Relaxed structures from a DFT study of an O vacancy near the interface of Al2SiO5 on GaN(0001)

They can include metastable forms and reference structures, such as a clean host or a free molecule. Learned potentials proposed many of the starting structures, and made any amorphous part.

A periodic cell (Al60Ga150H8N150O151Si30, charge +2), relaxed in HSE06:
549
Lattice="11.037 11.47 0 -11.92 11.47 0 0.5053 -0.5656 23.5528" pbc="T T T"
N 4.972 6.294 0.001
N -10.485 10.129 0.049
N 0.993 10.132 0.042
N -8.332 12.386 0.036
N 3.141 12.393 0.042
N 0.471 1.658 0.065
N 2.703 3.959 0.093
N -3.405 5.543 0.089
N -1.191 7.835 0.067
N -4.24 8.59 0.063
N 7.239 8.611 0.066
N -2.099 10.86 0.081
N 9.379 10.871 0.086
N 0.024 13.125 0.056
N 2.248 15.427 0.101
N -3.851 17.02 0.071
N -1.644 19.313 0.069
Ga -3.459 12.184 0.5
Ga 8.013 12.193 0.501
Ga -6.535 12.958 0.49
Ga 4.937 12.96 0.508
Ga -4.347 15.198 0.539
Ga -0.794 2.997 0.649
Ga 1.424 5.296 0.627
Ga -1.606 5.998 0.621
Ga -4.786 6.811 0.64
Ga 3.631 7.539 0.562
Ga -5.628 9.819 0.572
Ga 5.848 9.839 0.577
Ga -8.662 10.548 0.6
Ga 2.806 10.562 0.608
Ga -1.235 14.462 0.648
Ga 7.128 15.196 0.557
Ga -7.408 15.985 0.582
Ga 4.063 15.975 0.591
Ga 0.972 16.76 0.638
Ga -2.05 17.475 0.618
Ga -5.216 18.303 0.643
Ga 3.197 18.993 0.552
Ga 0.59 8.324 0.652
Ga -2.538 9.07 0.729
Ga -11.811 11.375 0.724
Ga -0.335 11.373 0.718
Ga -9.675 13.656 0.694
Ga 1.795 13.657 0.7
Ga 0.14 19.796 0.66
Ga -2.979 20.555 0.735
N -3.885 3.735 2.526
N 3.613 7.564 2.543
N -5.633 9.874 2.534
N 5.845 9.884 2.538
N -3.45 12.154 2.478
N 8.025 12.157 2.485
N -6.522 12.912 2.473
N 4.952 12.914 2.488
N -4.321 15.209 2.506
N -7.408 15.969 2.549
N 3.173 19.025 2.544
N -0.794 2.976 2.595
N 1.426 5.295 2.578
N -1.656 6.036 2.576
N -4.76 6.803 2.595
N 0.56 8.331 2.587
N -2.533 9.094 2.644
N -8.722 10.613 2.56
N 2.753 10.62 2.564
N -11.826 11.376 2.641
N -0.348 11.376 2.635
N -9.629 13.659 2.616
N 1.847 13.661 2.623
N -1.231 14.447 2.591
N 4.066 15.964 2.563
N 0.982 16.764 2.588
N -2.095 17.51 2.571
N -5.195 18.283 2.59
N 0.12 19.8 2.594
N -2.972 20.572 2.649
Ga 0.524 1.699 3.247
Ga -2.573 2.464 3.18
Ga 2.748 3.997 3.183
Ga -0.338 4.764 3.21
Ga -3.436 5.52 3.189
Ga -6.536 6.283 3.183
Ga 4.946 6.289 3.167
Ga 1.878 7.061 3.23
Ga -1.206 7.812 3.233
Ga -4.324 8.587 3.21
Ga 7.156 8.6 3.209
Ga -7.4 9.334 3.18
Ga 4.078 9.346 3.18
Ga -10.477 10.112 3.238
Ga 1 10.113 3.237
Ga -2.129 10.893 3.223
Ga 9.346 10.902 3.231
Ga -5.205 11.651 3.164
Ga 6.271 11.66 3.179
Ga -8.276 12.391 3.19
Ga 3.201 12.397 3.206
Ga -3.009 13.934 3.165
Ga -6.085 14.695 3.151
Ga 5.388 14.695 3.174
Ga 2.306 15.466 3.2
Ga -0.78 16.235 3.214
Ga -3.872 16.994 3.175
Ga 1.44 18.53 3.241
Ga -1.646 19.286 3.235
Ga 0.084 13.168 3.251
N -2.562 2.46 5.141
N 2.739 3.99 5.142
N -3.435 5.522 5.148
N -6.535 6.29 5.145
N 4.946 6.296 5.125
N -7.409 9.349 5.147
N 4.071 9.36 5.142
N -5.198 11.645 5.128
N 6.275 11.656 5.142
N -2.993 13.932 5.121
N -6.083 14.699 5.112
N 5.387 14.698 5.137
N -3.868 17 5.13
N 0.532 1.696 5.194
N -0.339 4.759 5.158
N 1.863 7.064 5.174
N -1.213 7.828 5.181
N -4.325 8.59 5.164
N 7.155 8.603 5.161
N -10.492 10.122 5.189
N 0.986 10.122 5.185
N -2.116 10.888 5.168
N 9.358 10.898 5.179
N -8.29 12.399 5.152
N 3.191 12.406 5.166
N 0.095 13.167 5.196
N 2.299 15.462 5.161
N -0.778 16.232 5.161
N 1.427 18.535 5.19
N -1.652 19.303 5.182
Ga 4.508 4.51 5.739
Ga 6.713 6.805 5.745
Ga -4.312 15.212 5.737
Ga 0.09 -0.089 5.824
Ga 2.306 2.21 5.788
Ga -0.799 2.979 5.781
Ga -3.886 3.737 5.772
Ga 1.426 5.273 5.779
Ga -1.666 6.035 5.774
Ga -4.772 6.798 5.774
Ga -7.836 7.569 5.806
Ga 3.637 7.577 5.773
Ga 0.551 8.344 5.822
Ga -2.558 9.099 5.793
Ga 8.925 9.104 5.791
Ga -5.652 9.86 5.788
Ga 5.825 9.874 5.79
Ga -8.724 10.616 5.813
Ga 2.752 10.624 5.816
Ga -0.351 11.383 5.822
Ga -3.437 12.16 5.782
Ga 8.031 12.161 5.81
Ga -6.525 12.919 5.755
Ga 4.951 12.924 5.796
Ga 1.867 13.682 5.81
Ga -1.233 14.45 5.783
Ga 4.065 15.98 5.779
Ga 0.987 16.742 5.797
Ga -2.101 17.511 5.772
Ga 0.112 19.814 5.829
N -0.794 2.982 7.734
N -3.885 3.735 7.73
N 4.5 4.514 7.694
N 1.429 5.28 7.732
N -1.654 6.037 7.72
N -4.778 6.799 7.731
N 6.709 6.807 7.697
N 3.633 7.582 7.719
N -2.558 9.098 7.75
N 8.928 9.101 7.747
N -3.425 12.164 7.734
N -6.532 12.924 7.707
N -1.225 14.456 7.737
N -4.3 15.218 7.688
N 4.056 15.985 7.737
N 0.986 16.75 7.749
N -2.09 17.519 7.72
N 0.079 -0.093 7.794
N 2.294 2.208 7.763
N -7.835 7.574 7.761
N 0.563 8.361 7.779
N -5.663 9.86 7.751
N 5.816 9.876 7.751
N -8.734 10.619 7.79
N 2.743 10.624 7.783
N -0.362 11.383 7.786
N 8.035 12.157 7.773
N 4.942 12.927 7.754
N 1.857 13.681 7.781
N 0.121 19.836 7.788
Ga -0.332 4.762 8.349
Ga -3.432 5.534 8.313
Ga 4.94 6.298 8.322
Ga -1.213 7.825 8.349
Ga 7.151 8.592 8.341
Ga -5.196 11.652 8.323
Ga -6.075 14.723 8.279
Ga -3.868 17.014 8.288
Ga 0.508 1.701 8.37
Ga -2.552 2.479 8.377
Ga 2.747 4.008 8.351
Ga -6.537 6.284 8.409
Ga 1.887 7.061 8.364
Ga -4.329 8.579 8.37
Ga -7.416 9.336 8.444
Ga 4.06 9.34 8.418
Ga -2.133 10.872 8.414
Ga 9.341 10.87 8.424
Ga 6.259 11.654 8.393
Ga -8.284 12.406 8.364
Ga 3.188 12.402 8.41
Ga 0.076 13.173 8.386
Ga -2.985 13.95 8.357
Ga 5.375 14.72 8.369
Ga 2.303 15.479 8.392
Ga -0.777 16.238 8.358
Ga 1.443 18.532 8.386
Ga -1.652 19.302 8.362
Ga -10.496 10.147 8.46
Ga 0.982 10.15 8.454
N -3.408 5.546 10.243
N -6.057 14.737 10.208
N -3.86 17.041 10.229
N 0.484 1.697 10.337
N -2.535 2.495 10.344
N 2.741 4.003 10.331
N -0.304 4.758 10.307
N 4.926 6.282 10.272
N 1.907 7.052 10.316
N -1.176 7.81 10.285
N -4.343 8.571 10.319
N 7.139 8.579 10.279
N -5.198 11.673 10.255
N -2.978 13.975 10.324
N 5.366 14.735 10.32
N -0.778 16.243 10.321
N 1.445 18.532 10.319
N -1.62 19.296 10.308
N -6.546 6.268 10.375
N -7.429 9.326 10.437
N 4.05 9.306 10.388
N -2.18 10.867 10.397
N 9.299 10.858 10.411
N 6.244 11.662 10.357
N -8.277 12.421 10.351
N 3.179 12.399 10.379
N 0.049 13.173 10.354
N 2.284 15.484 10.364
N -10.501 10.194 10.499
N 0.963 10.191 10.457
Ga 2.256 2.221 10.829
Ga -1.648 6.042 10.847
Ga 6.697 6.8 10.807
Ga -6.477 12.965 10.8
Ga -4.312 15.284 10.843
Ga -3.889 3.796 10.866
Ga 4.535 4.481 10.891
Ga 1.44 5.301 10.943
Ga -4.76 6.775 10.907
Ga 0.571 8.34 10.908
Ga -5.626 9.885 10.928
Ga -3.481 12.203 10.946
Ga 1.828 13.684 10.89
Ga 0.974 16.779 10.949
Ga -2.111 17.528 10.866
Ga 0.136 19.803 10.93
Ga -0.782 3.013 10.975
Ga 3.64 7.522 11.012
Ga -2.563 9.023 10.994
Ga 8.896 9.021 10.998
Ga 5.829 9.851 10.963
Ga -0.448 11.417 11.039
Ga 11.027 11.421 11.046
Ga 7.996 12.194 10.962
Ga 4.934 12.948 10.952
Ga -1.229 14.482 10.967
Ga 4.046 15.979 11.043
Ga -8.677 10.647 11.065
Ga 2.782 10.609 11.107
Ga 3.18 18.987 11.117
H -2.419 8.665 12.48
H -2.965 20.089 12.487
O 6.564 6.358 12.639
O 2.216 1.983 12.703
O -3.912 3.819 12.713
O 4.621 4.502 12.73
O -1.659 5.658 12.692
O -4.613 6.408 12.693
O 1.034 8.25 12.658
O 5.906 9.709 12.739
O -5.6 10.288 12.67
O -6.488 13.297 12.679
O -4.374 15.351 12.696
O -2.239 17.179 12.726
O 0.517 19.683 12.736
O 1.253 5.445 12.845
O 7.845 12.529 12.83
O -3.652 12.585 12.815
O 4.979 13.286 12.817
O 1.754 13.576 12.757
O 0.688 16.95 12.85
O -0.434 0.391 12.896
O -0.331 3.16 12.889
O 3.3 10.567 12.87
O -0.889 11.874 12.887
O -0.861 14.649 12.88
O 3.699 15.647 12.912
O 3.082 18.594 12.906
O 3.796 6.914 13.005
O -8.227 11.099 12.959
Al -8.096 12.942 13.263
Si 5.111 5.889 13.371
Al 6.637 13.728 13.43
Al -4.876 13.793 13.382
Al -0.848 16.332 13.448
Al 0.596 1.756 13.537
Al -0.292 4.845 13.468
Al -3.259 5.42 13.507
Al 0.128 13.262 13.519
Al 3.383 13.703 13.613
Al -3.867 16.985 13.564
Al 1.699 18.088 13.8
Al -2.478 11.697 13.86
Al 9.021 11.671 13.886
Al 2.34 6.291 14.003
O -3.347 10.094 13.975
O 8.105 10.112 14.025
Si 0.64 8.715 14.129
Si -5.032 10.058 14.128
Si 6.427 9.958 14.206
Si 0.133 20.286 14.17
Al -5.088 7.033 14.309
O -10.024 10.146 14.42
Si 2.849 10.816 14.382
Si 3.843 16.23 14.443
O -1.391 20.502 14.43
O -0.901 8.705 14.47
O 1.365 10.123 14.453
O -3.319 7.033 14.622
Si -8.621 10.914 14.57
O -5.51 8.63 14.682
O 2.938 12.39 14.693
O -3.759 18.558 14.651
Al -2.583 8.627 14.815
Al 8.895 8.702 14.794
O 5.115 17.073 14.841
O -2.696 4.468 14.875
O 5.64 5.887 14.879
O -8.463 12.521 14.915
O -3.336 16.007 14.943
O 1.277 7.431 15.005
O 5.951 11.241 15.027
O -5.059 13.889 15.043
O 6.706 13.88 15.099
O 3.662 14.72 15.128
O 2.504 16.966 15.091
O 0.654 18.976 15.063
O 0.809 1.567 15.199
O -0.253 5.216 15.25
O 2.937 5.208 15.173
O 6.094 8.706 15.164
O -5.481 11.173 15.185
O 0.269 13.143 15.19
O -0.806 16.692 15.23
O -2.329 12.288 15.43
O 9.263 12.213 15.471
Al 6.62 7.134 15.575
O 3.566 10.29 15.818
O -7.913 10.3 15.923
Si -1.683 4.738 16.022
Si -2.218 16.197 16.009
Al 0.182 6.708 16.378
O 8.683 9.147 16.427
O -2.803 9.308 16.36
Al -0.354 18.169 16.44
Al 1.019 0.725 16.634
Al 5.182 11.082 16.583
Al 0.656 12.295 16.58
Si -5.328 13.921 16.575
Si 6.245 13.906 16.585
Al -6.262 11.097 16.721
Al 3.222 13.825 16.721
O -1.323 3.338 16.833
O -10.739 10.468 16.826
O 4.891 12.972 16.816
O -1.863 14.805 16.8
Al 2.83 4.962 16.866
O 0.807 10.578 16.874
O -6.713 13.027 16.906
O 1.296 14.961 16.916
O -1.758 6.076 16.953
Al -2.477 12.827 17.011
Al 9.054 12.848 17.008
Al 2.327 16.46 16.953
O -2.232 17.549 16.955
O 1.854 3.292 17.068
Al -8.438 13.738 17.13
O 6.139 15.347 17.24
O -5.294 15.382 17.207
O -0.231 8.108 17.332
O 2.269 12.444 17.322
O 1.488 6.066 17.412
O 6.715 6.855 17.386
Al 2.683 10.624 17.384
O 1.027 17.616 17.404
O -0.775 19.541 17.443
Al -8.799 10.546 17.513
O -9.327 12.287 17.543
O -4.229 13.047 17.49
O 7.353 13.09 17.543
O 3.917 6.639 17.641
Al -0.242 14.686 17.636
Al 0.249 3.182 17.728
O -4.755 6.744 17.747
O 6.574 10.186 17.688
O 3.541 15.308 17.745
O 3.452 18.041 17.706
O 4.042 3.854 17.758
Si -3.297 9.698 17.79
Si 8.154 9.696 17.801
O -4.919 10.117 17.762
O -0.201 1.344 17.896
Si 0.426 9.398 17.935
O -0.617 12.846 17.855
Si -0.065 20.835 17.968
Al -3.026 6.7 18.21
O 2.054 9.022 18.17
O 4.247 10.797 18.174
O 8.935 11.146 18.232
O -2.561 11.206 18.213
Al -3.4 18.2 18.229
O 1.571 20.465 18.217
O -7.224 10.779 18.265
Si 5.347 6.945 18.398
Al 2.397 7.265 18.406
Si -6.148 6.86 18.527
Al 1.971 18.728 18.468
Al 5.088 15.517 18.609
Al -6.312 15.567 18.591
O -2.991 8.427 18.746
O 8.36 8.409 18.798
O 5.146 8.34 19.142
O -0.648 15.583 19.06
O -0.15 4.065 19.157
Al -5.985 10.008 19.239
Al 5.497 10.101 19.18
O -0.251 10.158 19.155
Al -1.157 11.604 19.222
O -0.672 21.636 19.192
O -2.624 5.294 19.272
O -6.488 8.273 19.263
Al 10.294 11.578 19.275
O -3.121 16.772 19.261
O 5.583 5.673 19.391
Al -4.397 13.184 19.382
Al 7.096 13.193 19.4
O -2.781 14.005 19.361
O -2.313 2.531 19.47
O -5.746 14.27 19.623
Si -2.17 15.534 19.614
O 4.93 17.022 19.559
Si -1.7 4.073 19.669
O 5.744 14.262 19.654
O 2.083 6.936 20.023
O -4.808 11.533 19.992
O 6.652 11.53 19.952
O 1.616 18.399 20.075
O -0.794 0.88 20.909
O -1.238 12.362 20.875
O -6.109 9.986 21.086
O 5.341 10.014 21.06
O -1.79 15.246 21.235
O 1.423 2.555 21.319
O -1.337 3.801 21.293
O 2.34 4.712 21.314
O -2.081 7.28 21.31
O -3.435 9.812 21.349
O 8.033 9.859 21.346
O -10.183 11.076 21.305
O 1.29 11.08 21.294
O 7.215 13.415 21.348
O -4.25 13.484 21.316
O 0.965 14.035 21.319
O 1.869 16.189 21.339
O -2.543 18.796 21.301
O -5.12 7.47 21.361
O 6.338 7.528 21.39
O -8.548 9.022 21.378
O 2.922 9.015 21.373
O -7.322 14.037 21.41
O 4.16 14.089 21.43
Al -2.044 2.132 21.538
Al -5.804 5.851 21.52
O 0.318 6.022 21.48
Si 2.417 6.346 21.479
O 4.063 6.672 21.452
O 0.235 8.634 21.456
Si -4.71 10.766 21.491
Si 6.74 10.794 21.48
Al -2.48 13.592 21.537
Si -5.701 14.394 21.51
Si 5.793 14.389 21.527
O 6.261 15.927 21.509
O -5.309 15.951 21.466
O -0.21 17.469 21.469
Si 1.994 17.813 21.518
O 3.619 18.133 21.512
O -0.203 20.097 21.462
Al 0.473 4.222 21.595
Al 5.674 5.915 21.586
Al -6.867 8.417 21.562
Al 4.604 8.451 21.593
Al 0.01 15.696 21.607
Al -3.544 8.102 21.724
Al 7.925 8.153 21.727
Al 0.835 0.977 21.765
Al 3.053 3.19 21.806
Si -9.958 9.574 21.828
Si 1.517 9.58 21.821
Al 0.386 12.451 21.751
Al 2.598 14.668 21.81
Si -0.596 7.302 21.866
Si -1.058 18.776 21.865
H -2.942 4.99 22.624
H -1.591 10.213 22.618
H 9.89 10.227 22.623
H -7.882 11.823 22.57
H 3.596 11.831 22.576
H -3.376 16.478 22.605
N -4.736 11.118 23.251
N 6.726 11.12 23.255
N -2.014 1.927 23.434
N 2.331 6.521 23.361
N -2.455 13.392 23.426
N -5.605 14.159 23.406
N 5.872 14.15 23.426
N 1.87 17.987 23.376
N 0.217 4.165 23.525
N -6.006 5.703 23.542
N -6.848 8.728 23.512
N 4.624 8.743 23.522
N -0.24 15.633 23.528
